Computed values

DFT-PBEsol predicts that the (110) Ag₂PdSnF₈ surface (P1̄) (7.5 Å thick film) has a surface energy of 0.08 J/m2.
DFT-PBEsol gives the (010) TaNbAsP surface (Cm) (5.1 Å thick film) a surface energy of 2.75 J/m2.
DFT-r2SCAN predicts that the (110) M-gadolinium orthoniobate surface (14.4 Å thick film) has a surface energy of 1.20 J/m2.
DFT-HSE06 predicts that the (100) SrPdSi₃ surface (I4mm) (4.3 Å thick film) (remark: doubtful: it includes the strain energy of another functional's geometry) has a surface energy of 0.94 J/m2.
DFT-HSE06 predicts that the (100) surface of YScTe (P4/nmm) (12.6 Å film) (remark: doubtful: it includes the strain energy of another functional's geometry) has a surface energy of 0.85 J/m2.
TM gives the (112̄0) MgHf₂C surface (R3̄m) (8.1 Å thick film) (remark: doubtful: it includes the strain energy of another functional's geometry) a surface energy of 2.40 J/m2.
MS0 predicts that the (100) surface of In5GaP6 (C2) (6.2 Å film) (remark: doubtful: it includes the strain energy of another functional's geometry) has a surface energy of 0.76 J/m2.
DFT-PBEsol predicts that the (110) TiRh₅Ga₄ surface (P4/mmm) (4.2 Å thick film) has a surface energy of 1.81 J/m2.
DFT-PBEsol gives the (110) surface of Pb4SnTe5 (I4/mmm) (9.6 Å film) a surface energy of 0.27 J/m2.
DFT-PBEsol predicts that the (110) NiBi₂ surface (Pa3̄) (4.6 Å thick film) has a surface energy of 0.43 J/m2.
HSE12 gives the (110) surface of Nb4Mo (I4/m) (5.1 Å film) (remark: doubtful: it includes the strain energy of another functional's geometry) a surface energy of 2.76 J/m2.
mBEEF predicts that the (010) MgRh₂Zn₃ surface (P2₁/m) (8.1 Å thick film) (remark: doubtful: it includes the strain energy of another functional's geometry) has a surface energy of 1.51 J/m2.